DFT results

1. AlLuMgO4 in Imma, +2% uniaxial strain along [010], other dimensions held: DFT (PBEsol) theoretical smallest direct gap 2.970 eV
2. Al2GaHf in P4/mmm: HSE06 hybrid DFT elastic constant C33 156.9 GPa, elastic constant C44 54.19 GPa, Poisson's ratio (Hill average) 0.285, longitudinal speed of sound in a polycrystal 4.854 km/s, transverse speed of sound in a polycrystal 2.660 km/s, elastic Debye temperature 344.2 K